Relaxed structures from a DFT study of B on Al's site at the Al core of the 90° Shockley partial in AlAs (F-43m)

They can include metastable forms and reference structures, such as a clean host or a free molecule. Learned potentials proposed many of the starting structures, and made any amorphous part.

The defect in the dipole's cell (Al287As288B, charge +3, net moment 1 μB), relaxed in r2SCAN:
576
Lattice="19.6482 -19.728 0.0167 22.0094 19.728 -0.0284 0 0 16.0645" pbc="T T T"
Al 22.735 -16.017 0.018
As 15.684 -13.561 0.009
As 22.634 -13.559 0.008
Al 18.008 -12.731 0.008
Al 24.917 -12.694 0.007
As 10.991 -10.28 0.022
As 27.229 -6.993 0.002
Al 8.611 -6.155 0.018
Al 29.542 -6.215 0.021
As 8.519 -3.69 0.025
As 29.607 -3.749 0.016
Al 3.821 -2.875 0.015
Al 1.131 0.421 0.002
As 35.483 2.828 0.008
As 7.647 2.898 0.008
Al 16.649 3.702 0.013
Al 23.528 3.714 -0.012
Al 37.808 3.705 -0.015
As 30.651 6.108 0.037
As 16.728 6.151 0.011
As 23.634 6.171 -0.004
Al 12.165 7 -0.008
Al 19.035 6.981 0.001
Al 25.966 6.983 0.002
Al 32.99 6.957 0.003
As 12.162 9.43 -0.007
As 19.06 9.435 0.006
As 26 9.447 -0.001
Al 14.465 10.225 0.03
Al 21.364 10.274 -0.004
Al 28.327 10.264 0.011
As 21.326 12.735 -0.009
As 28.301 12.734 -0.005
Al 16.728 13.485 -0.004
Al 23.634 13.56 -0.011
As 23.522 16.023 -0.024
Al 18.895 16.829 -0.024
As 3.491 -0.419 0.058
Al 7.998 0.448 0.122
As 14.384 2.768 0.052
Al 30.635 3.625 0.096
As 14.436 12.667 0.074
Al 31.926 -3.021 0.23
B 14.014 0.685 0.294
As 32.482 -0.613 0.744
Al 11.977 0.63 1.188
As 34.786 -0.619 1.747
As 12.262 -3.593 1.848
As 15.149 -0.267 1.824
Al 12.193 -6.085 1.95
Al 14.669 -2.737 1.924
As 28.84 -0.476 1.938
Al 24.368 0.429 1.924
As 11.031 2.87 1.899
As 16.99 -16.845 2.013
Al 19.299 -16.012 2.019
As 19.177 -13.554 2.015
As 26.066 -13.519 1.997
Al 14.48 -12.769 2.019
Al 21.485 -12.731 2.016
As 14.478 -10.284 2.013
As 21.451 -10.273 2.01
As 28.337 -10.263 1.999
Al 30.654 -9.516 2.011
Al 9.829 -9.419 2.033
Al 16.812 -9.45 2.012
Al 23.756 -9.443 2.01
As 30.647 -7.087 2.015
As 16.856 -6.974 2.007
As 23.787 -6.987 2.006
As 9.846 -6.921 2.02
Al 19.197 -6.164 2.005
Al 26.096 -6.178 2.006
As 5.038 -3.681 2.029
As 19.33 -3.7 2.003
As 26.191 -3.718 1.997
Al 35.156 -3.05 2.016
Al 21.672 -2.863 1.995
Al 28.501 -2.935 2.014
As 22.014 -0.412 1.963
Al 17.498 0.44 1.967
Al 39.347 0.432 1.967
As 4.231 2.869 2.004
As 17.782 2.88 2.008
As 24.691 2.877 1.988
Al 34.202 3.578 2.019
Al 20.087 3.716 2.001
Al 27.061 3.678 2
Al 6.481 3.767 1.983
Al 13.26 3.802 1.972
As 27.14 6.146 2.007
As 34.152 6.075 2.002
As 13.317 6.226 1.996
As 20.18 6.168 2.006
Al 8.706 7.034 1.963
Al 15.619 6.999 2.013
Al 22.493 7.003 2.004
Al 29.487 6.952 2.048
As 15.621 9.436 2.031
As 29.516 9.44 2.019
As 22.524 9.462 2.005
Al 17.917 10.258 2.013
Al 24.843 10.285 2.006
As 17.876 12.709 2.014
As 24.815 12.751 1.999
Al 20.166 13.549 2.001
Al 27.134 13.58 2.005
As 20.051 16.009 1.986
Al 22.338 16.85 1.984
As 22.032 19.308 1.984
Al 32.938 -6.305 2.124
Al 7.358 -2.815 2.064
Al 4.653 0.428 2.063
As 7.034 -0.362 2.195
As 31.766 2.778 2.153
As 32.895 -3.871 2.267
Al 31.075 0.409 2.474
As 11.859 -0.381 3.577
Al 11.214 -2.756 3.902
As 38.135 -0.423 3.916
Al 27.692 0.413 3.897
Al 35.75 0.415 3.884
Al 14.115 0.45 3.934
Al 9.887 3.787 3.902
As 9.869 6.226 3.944
As 20.453 -16.85 4.027
Al 22.747 -16.018 4.031
As 15.682 -13.567 4.022
As 22.632 -13.564 4.024
Al 18.006 -12.735 4.022
Al 24.923 -12.73 4.017
As 10.994 -10.283 4.033
As 17.979 -10.27 4.019
As 24.885 -10.283 4.017
Al 20.301 -9.451 4.018
Al 27.185 -9.482 4.009
Al 13.318 -9.412 4.012
As 20.339 -6.989 4.014
As 27.184 -7.047 4.014
As 13.341 -6.913 3.988
Al 29.502 -6.339 4.023
Al 22.657 -6.161 4.013
Al 15.691 -6.104 3.992
Al 8.691 -6.027 4.027
As 29.491 -3.921 4.006
As 36.293 -3.773 4.046
As 22.78 -3.7 4.007
As 15.787 -3.612 3.971
As 8.736 -3.5 4.028
Al 3.805 -2.877 4.026
Al 18.187 -2.862 4.003
Al 25.1 -2.876 4.003
As 3.491 -0.419 4.041
As 18.556 -0.418 4
As 25.382 -0.42 3.975
Al 1.153 0.426 4.009
Al 20.911 0.426 3.991
As 28.21 2.835 4.031
As 14.353 2.899 3.972
As 21.205 2.876 4.008
As 35.461 2.856 4.007
As 7.593 3.004 3.993
Al 16.652 3.716 3.999
Al 23.54 3.712 4.001
Al 37.804 3.699 3.986
As 16.735 6.163 4.019
As 23.647 6.175 4.008
Al 12.162 7.02 3.993
Al 19.041 6.986 4.013
Al 25.98 6.998 4.012
Al 32.993 6.95 4.017
As 19.063 9.437 4.017
As 12.158 9.45 4.012
As 26.025 9.471 4.01
Al 14.472 10.213 4.044
Al 21.365 10.274 4.013
Al 28.357 10.31 4.019
As 21.325 12.733 4.008
As 28.368 12.801 4.005
Al 16.729 13.499 4.03
Al 23.631 13.558 4.005
As 23.512 16.018 3.994
Al 18.89 16.85 3.984
Al 30.623 3.621 4.149
As 30.648 6.104 4.081
As 14.454 12.645 4.089
Al 31.702 -3.045 4.269
Al 8.064 0.606 4.261
As 31.181 -0.627 4.804
Al 10.437 0.67 5.257
As 28.867 -0.624 5.777
As 34.815 -0.483 5.923
Al 39.313 0.422 5.936
As 10.986 2.972 5.914
Al 13.252 3.779 5.932
As 16.969 -16.852 6.025
Al 19.285 -16.019 6.032
As 19.167 -13.558 6.034
As 26.073 -13.519 6.035
Al 14.516 -12.726 6.03
Al 21.478 -12.737 6.031
As 14.492 -10.251 6.018
As 21.442 -10.279 6.03
As 28.345 -10.272 6.011
Al 23.748 -9.454 6.024
Al 30.655 -9.502 6.04
Al 9.83 -9.421 6.039
Al 16.82 -9.425 6.019
As 23.772 -7.001 6.025
As 9.845 -6.921 6.032
As 16.853 -6.95 6.004
Al 19.197 -6.157 6.019
Al 26.082 -6.21 6.025
Al 12.187 -6.08 6.013
As 26.152 -3.76 6.021
As 5.03 -3.702 6.021
As 19.324 -3.694 6.013
As 12.248 -3.575 6.007
Al 28.465 -3.045 6.005
Al 14.666 -2.867 6.034
Al 21.669 -2.862 6.016
Al 35.132 -2.947 6.035
Al 7.346 -2.836 6.016
As 15.097 -0.419 6.008
As 21.988 -0.411 6.02
Al 17.475 0.428 6.017
Al 24.326 0.441 6.001
As 4.241 2.878 6.024
As 17.745 2.874 6.018
As 24.669 2.886 6.019
Al 20.073 3.707 6.015
Al 27.028 3.7 6.017
Al 34.281 3.691 6.05
Al 6.5 3.769 6.011
As 13.299 6.207 6.001
As 20.175 6.162 6.021
As 27.13 6.164 6.027
As 34.2 6.156 6.024
Al 8.719 7.018 5.961
Al 15.606 6.993 6.021
Al 22.492 6.994 6.017
As 22.523 9.454 6.02
As 29.511 9.457 6.034
Al 17.918 10.245 6.025
Al 24.842 10.276 6.018
As 17.884 12.692 6.027
As 24.811 12.74 6.01
Al 20.167 13.554 6.014
Al 27.131 13.564 6.007
As 20.049 16.017 5.996
Al 22.337 16.856 5.998
As 22.024 19.315 5.975
As 30.647 -7.067 6.051
Al 32.948 -6.298 6.109
As 6.847 -0.419 6.133
Al 4.541 0.426 6.08
Al 29.474 6.975 6.064
As 15.616 9.43 6.052
As 32.913 -3.86 6.195
As 31.947 2.83 6.172
Al 32.598 0.451 6.486
As 10.531 -0.35 7.69
Al 27.926 0.417 7.912
Al 35.971 0.395 7.886
Al 9.861 3.824 7.898
As 20.451 -16.85 8.04
Al 22.744 -16.014 8.039
As 15.684 -13.557 8.042
As 22.64 -13.557 8.039
Al 18.005 -12.721 8.042
Al 24.925 -12.697 8.03
As 17.971 -10.251 8.037
As 24.903 -10.252 8.032
Al 27.211 -9.452 8.021
Al 13.321 -9.438 8.031
Al 20.297 -9.444 8.036
As 13.359 -6.954 8.008
As 20.332 -6.979 8.035
As 27.232 -7.001 8.031
Al 15.709 -6.156 8.032
Al 22.655 -6.157 8.032
Al 8.628 -6.134 8.041
As 29.609 -3.756 8.049
As 36.285 -3.797 8.024
As 8.558 -3.655 8.037
As 15.834 -3.686 8.033
As 22.78 -3.692 8.029
Al 3.826 -2.873 8.036
Al 18.204 -2.877 8.031
Al 25.107 -2.864 8.022
Al 10.889 -2.817 7.96
As 18.523 -0.424 8.046
As 25.531 -0.417 7.952
As 38.28 -0.434 7.976
Al 1.118 0.422 8.042
Al 20.87 0.427 8.026
Al 8.069 0.451 8.042
Al 14.424 0.654 8.038
As 35.483 2.829 8.041
As 7.645 2.89 8.005
As 21.182 2.874 8.03
As 28.237 2.855 8.003
As 14.326 3.03 8.011
Al 23.521 3.715 8.026
Al 37.807 3.708 8.018
Al 16.682 3.756 8.025
As 9.859 6.244 7.978
As 16.736 6.19 8.035
As 23.633 6.172 8.031
Al 12.166 7.004 8.009
Al 19.048 6.997 8.03
Al 25.967 6.986 8.036
Al 32.99 6.958 8.034
As 12.163 9.431 8.025
As 19.064 9.447 8.037
As 26.005 9.453 8.031
Al 21.369 10.279 8.027
Al 28.333 10.274 8.042
As 21.329 12.739 8.023
As 28.315 12.749 8.023
Al 16.728 13.485 8.029
Al 23.637 13.563 8.018
As 23.526 16.025 8.006
Al 18.893 16.829 8.009
As 10.989 -10.278 8.051
Al 29.545 -6.223 8.055
As 3.47 -0.421 8.094
Al 30.635 3.625 8.129
As 30.65 6.108 8.069
Al 14.466 10.226 8.061
As 14.436 12.667 8.107
Al 31.926 -3.024 8.262
As 32.482 -0.615 8.775
As 34.785 -0.621 9.781
Al 11.037 0.674 9.79
As 12.232 -3.61 9.927
As 16.992 -16.844 10.044
Al 19.301 -16.009 10.048
As 19.177 -13.551 10.045
As 26.074 -13.525 10.028
Al 21.486 -12.731 10.044
As 14.475 -10.28 10.044
As 21.452 -10.273 10.04
As 28.341 -10.266 10.03
Al 23.758 -9.446 10.04
As 23.788 -6.991 10.036
Al 19.189 -6.159 10.047
Al 26.098 -6.185 10.034
Al 12.18 -6.109 9.997
As 26.194 -3.724 10.027
Al 35.156 -3.052 10.05
Al 14.648 -2.869 10.019
Al 21.66 -2.863 10.036
Al 28.502 -2.938 10.045
As 28.844 -0.479 9.968
As 21.979 -0.41 10.028
Al 24.347 0.428 9.969
Al 39.34 0.432 10.002
As 4.246 2.874 10.031
As 17.724 2.87 10.042
As 24.681 2.874 10.024
As 10.932 3.05 9.968
Al 20.055 3.706 10.036
Al 27.055 3.674 10.033
Al 6.495 3.765 9.989
As 27.136 6.143 10.04
As 34.152 6.076 10.033
As 13.29 6.221 10.039
As 20.165 6.16 10.041
Al 8.709 7.033 9.988
Al 22.483 6.997 10.038
As 22.52 9.458 10.038
Al 17.913 10.252 10.047
Al 24.84 10.283 10.037
As 17.873 12.704 10.047
As 24.816 12.751 10.03
Al 20.164 13.546 10.032
Al 27.137 13.579 10.032
As 20.05 16.006 10.017
Al 22.337 16.848 10.013
As 22.021 19.306 10.019
Al 14.48 -12.766 10.05
Al 30.662 -9.528 10.052
Al 9.825 -9.429 10.063
Al 16.807 -9.437 10.053
As 30.65 -7.097 10.052
As 16.843 -6.956 10.063
As 9.834 -6.932 10.051
As 5.044 -3.675 10.053
As 19.312 -3.692 10.055
Al 7.37 -2.835 10.074
As 7.094 -0.361 10.149
As 15.012 -0.405 10.124
Al 4.658 0.436 10.066
Al 17.422 0.426 10.056
Al 34.202 3.579 10.051
Al 13.25 3.8 10.065
Al 29.484 6.947 10.081
Al 15.606 6.99 10.051
As 15.613 9.428 10.065
As 29.511 9.435 10.052
Al 32.939 -6.309 10.158
As 31.767 2.777 10.184
As 32.895 -3.874 10.3
Al 31.077 0.407 10.505
As 11.631 -0.434 11.854
As 38.131 -0.426 11.95
Al 27.696 0.411 11.924
Al 35.748 0.414 11.917
As 17.979 -10.271 12.05
As 24.887 -10.288 12.047
Al 20.302 -9.454 12.048
Al 27.187 -9.487 12.042
Al 13.317 -9.421 12.048
As 27.186 -7.051 12.045
As 20.341 -6.992 12.045
As 13.336 -6.924 12.032
Al 22.659 -6.165 12.043
As 29.492 -3.923 12.037
As 22.782 -3.706 12.036
Al 11.116 -2.878 11.993
Al 25.103 -2.882 12.032
As 25.389 -0.426 12.001
Al 1.158 0.427 12.032
Al 20.837 0.426 12.048
As 21.178 2.87 12.04
As 35.461 2.856 12.038
As 7.583 3.028 12.048
Al 23.522 3.705 12.031
Al 37.804 3.699 12.016
Al 9.851 3.867 12.028
As 23.636 6.167 12.041
As 9.854 6.278 12.009
Al 32.991 6.946 12.049
Al 19.027 6.978 12.049
Al 25.971 6.989 12.044
As 26.015 9.461 12.043
Al 21.36 10.269 12.046
As 21.323 12.729 12.04
As 28.347 12.783 12.039
Al 23.629 13.556 12.035
As 23.514 16.018 12.023
Al 18.89 16.848 12.016
As 20.46 -16.85 12.055
Al 22.753 -16.015 12.061
As 15.682 -13.567 12.052
As 22.635 -13.564 12.053
Al 18.006 -12.736 12.052
Al 24.925 -12.734 12.05
As 10.992 -10.288 12.065
Al 29.503 -6.341 12.055
Al 8.669 -6.076 12.067
Al 15.68 -6.096 12.07
As 36.292 -3.776 12.079
As 8.677 -3.554 12.069
As 15.754 -3.596 12.1
Al 3.808 -2.879 12.054
Al 18.157 -2.855 12.056
As 3.507 -0.418 12.052
As 18.437 -0.402 12.111
As 28.21 2.833 12.061
As 14.312 2.89 12.051
Al 16.632 3.705 12.062
As 30.647 6.101 12.112
As 16.715 6.153 12.059
Al 12.174 6.997 12.071
As 12.162 9.431 12.06
As 19.055 9.43 12.05
Al 14.472 10.206 12.084
Al 28.346 10.293 12.053
As 14.454 12.638 12.124
Al 16.729 13.495 12.064
Al 13.963 0.475 12.214
Al 7.907 0.637 12.25
Al 30.623 3.619 12.18
Al 31.703 -3.046 12.301
As 31.184 -0.627 12.833
Al 10.415 0.65 13.657
As 28.871 -0.624 13.806
As 16.862 -6.964 14.047
Al 19.202 -6.16 14.05
As 26.156 -3.762 14.05
As 19.329 -3.699 14.04
Al 28.467 -3.044 14.035
Al 21.671 -2.867 14.043
As 34.815 -0.484 13.957
As 21.995 -0.417 14.029
Al 24.33 0.438 14.019
Al 39.318 0.421 13.965
As 24.667 2.883 14.043
As 10.954 2.986 13.996
Al 27.027 3.696 14.045
Al 8.708 7.035 14.037
As 24.804 12.736 14.043
Al 20.165 13.55 14.046
Al 27.123 13.557 14.045
As 20.05 16.014 14.027
Al 22.338 16.854 14.029
As 22.033 19.315 14.001
As 16.97 -16.854 14.054
Al 19.287 -16.022 14.061
As 19.168 -13.563 14.062
As 26.068 -13.518 14.074
Al 14.516 -12.731 14.062
Al 21.478 -12.741 14.063
As 14.494 -10.259 14.051
As 21.444 -10.283 14.058
As 28.339 -10.259 14.056
Al 23.749 -9.457 14.054
Al 30.654 -9.5 14.078
Al 9.827 -9.433 14.075
Al 16.823 -9.435 14.054
As 30.646 -7.066 14.084
As 23.775 -7.005 14.053
As 9.837 -6.936 14.073
Al 32.948 -6.298 14.142
Al 26.084 -6.212 14.054
Al 12.181 -6.101 14.058
As 5.014 -3.705 14.059
As 12.229 -3.602 14.064
Al 7.331 -2.863 14.071
Al 35.132 -2.948 14.068
Al 4.541 0.431 14.093
Al 17.266 0.435 14.142
As 4.234 2.88 14.061
As 17.73 2.861 14.063
Al 13.286 3.681 14.113
Al 20.055 3.697 14.051
Al 34.281 3.69 14.082
Al 6.489 3.771 14.1
As 13.298 6.133 14.075
As 20.164 6.154 14.054
As 27.127 6.159 14.057
As 34.2 6.154 14.056
Al 15.594 6.968 14.077
Al 22.482 6.988 14.05
Al 29.472 6.969 14.096
As 15.61 9.41 14.089
As 22.517 9.449 14.052
As 29.507 9.449 14.067
Al 17.912 10.234 14.062
Al 24.836 10.271 14.051
As 17.882 12.684 14.06
As 32.913 -3.86 14.228
Al 14.608 -2.734 14.153
As 6.875 -0.42 14.179
As 31.947 2.829 14.203
As 14.793 -0.237 14.445
Al 32.598 0.45 14.518
As 10.29 -0.426 15.83
Al 27.932 0.417 15.939
Al 35.974 0.394 15.917
As 13.368 -6.966 16.04
Al 25.112 -2.864 16.05
Al 10.836 -2.845 15.979
As 18.56 -0.425 16.029
As 25.541 -0.417 15.971
As 38.285 -0.434 16.006
Al 20.887 0.427 16.027
As 28.239 2.856 16.032
Al 9.89 3.805 16.043
As 9.859 6.233 16.03
As 20.445 -16.854 16.071
As 17.977 -10.265 16.066
As 24.898 -10.248 16.065
Al 13.325 -9.445 16.063
Al 20.301 -9.45 16.066
Al 27.204 -9.442 16.062
As 20.34 -6.986 16.061
Al 22.66 -6.16 16.061
Al 15.711 -6.146 16.058
As 36.287 -3.796 16.056
As 15.842 -3.679 16.053
As 22.788 -3.696 16.053
Al 18.208 -2.868 16.053
As 21.194 2.875 16.053
